Simulation summary

Q: What does DFT-LDA give for Ag2GaVTe4 (space group I-4, No. 82)?
A: The maximum spin magnetic moment on a single atom is 1.776 μB.

Task: estimate the GGA-PBE result for a sheet of tolbachite (CuCl2) (N = 3 layers).
Answer: maximum spin magnetic moment on a single atom 0.509 μB

Task: estimate the GGA-PBE result for neutral V(Ge) in Zr3Ge3N8 (space group R3, No. 146) (28-atom host supercell).
Answer: maximum spin magnetic moment on a single atom 0.465 μB

Task: estimate the LAK result for a sheet of ScFeCl6 (space group R3, No. 146) (1 monolayer).
Answer: maximum spin magnetic moment on a single atom 4.057 μB

Measurements on CeB6 (Pm-3m) find an ordered moment of 0.7 μB (CaB6 type, for Ce, 1.3 K).
Q: What does GGA-PBE give for CeB6 (space group Pm-3m)?
A: The maximum spin magnetic moment on a single atom is 0.548 μB.

Q: What does HSEsol give for ordered Cu2MnSi0.5Ge0.5S4 (space group Pm, No. 6)?
A: The maximum spin magnetic moment on a single atom is 4.446 μB.

Task: estimate the rev-vdW-DF2 result for MnSb2Se4 (space group C2/m, No. 12).
Answer: maximum spin magnetic moment on a single atom 4.165 μB

Q: What does PBE+U give for HgMnO3 (space group Pm-3m, No. 221)?
A: The maximum spin magnetic moment on a single atom is 2.955 μB.